According to DFT-HSE06, Sc4In4Te7Se (space group #160) (remark: doubtful: the gap is so narrow that the bands may be crossed or inverted) has a theoretical E_g^dir of 0.691 eV.

According to PET-OMat-S+D3(BJ) (machine-learned potential), Li2TeCl6 (space group #162) (ordered P-31m structure with 33% unlike-atom pairs) has a formation energy of -1.08 eV per atom.

At the BEEF-vdW level, Al2Ga2SSe5 (space group #164) shows a mean atomic volume of 23.3 Å³ per atom.

At the PET-MAD-S 1.6 (machine-learned potential) level, γ''-NbNi3 (space group I4/mmm) (+0.75% biaxial strain in the (001) plane) shows a ΔE vs. the undeformed cell of 1.378 meV atom⁻¹ and a mean in-plane normal stress in the tension-positive convention of 2.416 GPa.